First-principles data

Within DFT (r2SCAN), CoNi<sub>2</sub>B<sub>2</sub> (space group No. 12) is found to have a volume of 8.3 Å³ per atom.

BiInNbTe<sub>5</sub> (space group No. 1) was studied in r²SCAN+rVV10, where its volume equals 33.0 Å³ per atom.

Within DFT (r2SCAN), Ti<sub>4</sub>Ta<sub>2</sub>C<sub>5</sub> (space group No. 12) is found to have a volume of 11.4 Å³ per atom.

TiCu<sub>3</sub>P<sub>2</sub> (space group No. 12) was studied in r²SCAN+rVV10, where its volume equals 13.3 Å³ per atom.

HfNb<sub>2</sub>O<sub>5</sub> (space group No. 2) was studied in DFT (r2SCAN), where its volume equals 14.1 Å³ per atom.

Within DFT (r2SCAN), SnGeSi<sub>2</sub> (space group No. 147) is found to have a volume of 24.2 Å³ per atom.

Within DFT (r2SCAN), Cu<sub>2</sub>PtSi (space group No. 1) is found to have a volume of 12.8 Å³ per atom.

Within r²SCAN+rVV10, MoS (space group Pm) is found to have a volume of 17.1 Å³ per atom.